Calculated properties

According to LAK, a sheet of GeSSe (P3m1) (1 layer) (remark: doubtful) has an electron affinity of 5.31 eV.
According to DFT-PBE, N substituting for S in Zn2SSe (P63mc) (1 in 8) has a substitution energy of 3.16 eV.